Simulation summary

Q: What does r2SCAN+rVV10 give for ScInSnF6 (space group P3m1)?
A: The distance to the next valence band is 1.52 eV.

Q: What does r2SCAN+rVV10 give for C11H13N3O3 (space group P21)?
A: The distance to the next valence band is 0.00 eV.

Q: What does r2SCAN+rVV10 give for Cs2K2ZnSb2 (space group R-3m)?
A: The distance to the next valence band is 0.07 eV.

Task: estimate the r2SCAN+rVV10 result for Cs2NaNdBr6 (space group Fm-3m).
Answer: distance to the next valence band 0.00 eV

Q: What does r2SCAN+rVV10 give for C22H30CdCl2N10O6S2 (space group P-1)?
A: The distance to the next valence band is 0.03 eV.

Q: What does DFT (r2SCAN) give for NaAcBe2H8 (space group P-3)?
A: The distance to the next valence band is 0.00 eV.

Q: What does r2SCAN+rVV10 give for Rb2ThCl8 (space group C2/m)?
A: The distance to the next valence band is 0.16 eV.

Task: estimate the DFT (r2SCAN) result for Zn2HfF8 (space group C2/m).
Answer: distance to the next valence band 0.00 eV

Q: What does DFT (r2SCAN) give for Cu2ZnIn2S5 (space group Cm)?
A: The distance to the next valence band is 0.18 eV.

Task: estimate the r2SCAN+rVV10 result for Ag2AsPS4 (space group P1).
Answer: distance to the next valence band 0.13 eV

Task: estimate the r2SCAN+rVV10 result for K2CaCeTe4 (space group P2/m).
Answer: distance to the next valence band 0.01 eV

Q: What does r2SCAN+rVV10 give for K4Tm3ScSe8 (space group R-3m)?
A: The distance to the next valence band is 0.00 eV.

Q: What does r2SCAN+rVV10 give for C20H22Br2I2N8O4S2 (space group P-1)?
A: The distance to the next valence band is 0.06 eV.

Q: What does r2SCAN+rVV10 give for CsSbH2Br8 (space group P-1)?
A: The distance to the next valence band is 0.05 eV.

Task: estimate the DFT (r2SCAN) result for Y2ReO5 (space group I4/m).
Answer: distance to the next valence band 0.00 eV

Task: estimate the r2SCAN+rVV10 result for C6H2Cl4 (space group P21/c).
Answer: distance to the next valence band 0.00 eV

Task: estimate the DFT (r2SCAN) result for K2ZnHfO4 (space group I-4).
Answer: distance to the next valence band 0.27 eV

Task: estimate the DFT (r2SCAN) result for CuScSnSe2S (space group Cmcm).
Answer: distance to the next valence band 0.19 eV

Q: What does DFT (r2SCAN) give for CaMg2OsH8 (space group P-3m1)?
A: The distance to the next valence band is 0.72 eV.

Q: What does r2SCAN+rVV10 give for Cs3AsCl6 (space group P21/c)?
A: The distance to the next valence band is 0.00 eV.

Q: What does r2SCAN+rVV10 give for Sr3Sb2Te2S4 (space group R-3m)?
A: The distance to the next valence band is 0.38 eV.

Q: What does r2SCAN+rVV10 give for Ca2CdBiSb (space group Cmc21)?
A: The distance to the next valence band is 0.13 eV.

Task: estimate the DFT (r2SCAN) result for CaCuO(AsO4) (space group P212121).
Answer: distance to the next valence band 0.00 eV

Task: estimate the r2SCAN+rVV10 result for K2AgCdCl5 (space group Cmc21).
Answer: distance to the next valence band 0.00 eV